First-principles data

Sn at the coincidence interface of Ru(0001) with Si-terminated 3C-SiC(111), one solute atom per 0.76 nm², matched at 4:3 surface cells, rotated by 30°, SiC strained by 1.4% and 1.4%; DFT-r2SCAN (remark: this method missed its lab check; an idealized interface, with no sites tried inside the SiC); Rice-Wang change in work of separation per solute atom, solute on the Ru fracture surface (negative if embrittling) -1.66 eV; areal change in interface separation energy caused by the solute, solute left on the Ru surface -0.35 J/m^2